DFT results

Formula	Symmetry	System	Method	Distance from N to its nearest atom (at the core, charge +1) [Å]	Löwdin charge of N (at the core, charge +1) [e]	Distance of its best site from the core's centre (charge +1) [Å]	Excess Voronoi volume of its best site in the clean core (charge +1) [%]
CSi	P6$_3$mc	N_Si at an a-type edge threading dislocation, 4H polytype, Burgers vector 1/3⟨11-20⟩, line along [0001], glide plane (1-100), lowest core structure found, one defect per 10.1 Å of line	r²SCAN	1.33	0.06	2.5	14.7